First-principles data

compound & case & method & remark & IR intensity per cell with the field normal to the surface [km/mol] \\
\hline
OH-terminated α-cristobalite SiO₂(101) with 4.9 single Si-OH groups per nm² & band of the rock of CH3 bonded to O (4 modes per cell) at the reacting site after the step O-Hf(OMe)3* + H2S → O-Hf(OMe)2(SH)* + MeOH (earlier: Hf(OMe)4 monomer binds at O-H and loses OMe as MeOH), 1.6 nm² surface cell & r²SCAN+rVV10 & not checked against measurements; the product may have lower forms & 4.5 \\